Computed values

Within r2SCAN meta-GGA, PtPd3Ca3 (space group Cmcm, #63) is found to have an ε_2 at 3 eV excluding the intraband (Drude) term of 9.2 and an ε_2 at 5 eV excluding the intraband (Drude) term of 5.0.
Within r2SCAN meta-GGA, MgSc2 (space group Cmcm, #63) is found to have an ε_2 at 3 eV excluding the intraband (Drude) term of 8.4 and an ε_2 at 5 eV excluding the intraband (Drude) term of 4.8.